1. indium phosphide (InP), antisite In on the P sublattice (InP), charge +3, spin 1/2, about Cs symmetry, nucleus: In with 4 P at 2.54 to 2.58 Å, 6.51 Å from the atom with the most spin, mean of 2 alike: DD-PBE0 on HSE06 geometries (remark: this charge is never the stable one; the isotropic part lacks core polarization) indium-115 isotropic HFC constant 20.4 MHz, b(¹¹⁵In) (A∥ = a + 2b) 2.55 MHz
2. c-indium oxide, substitutional Pd impurity at the In site (PdIn), charge 0, spin 1/2, on the In site with 6 O at a mean 2.18 Å, about Ci symmetry, nucleus: In with 6 O at 2.14 to 2.24 Å, 3.35 Å from the atom with the most spin, mean of 2 alike, the higher in axial coupling's size of 2 such: r2SCAN on HSE06 geometries (remark: rough, as it's sensitive to the k-mesh; the isotropic part lacks core polarization) indium-115 isotropic HFC constant -33.5 MHz, b(¹¹⁵In) (A∥ = a + 2b) 1.22 MHz
3. InGaZnO4 (space group P2/m), N on O's site next to a vacancy of In, Ga and Zn ordered in rows, charge +1, spin 1/2, on the In site with 6 O at a mean 2.19 Å and the O site with 1 Ga and 3 In at a mean 2.15 Å, about C1 symmetry, nucleus: In with 6 O at 2.11 to 2.46 Å, 2.85 Å from the atom with the most spin: DFT-HSE06 (remark: the isotropic part lacks core polarization) indium-115 isotropic HFC constant 70.3 MHz, b(¹¹⁵In) (A∥ = a + 2b) 4.32 MHz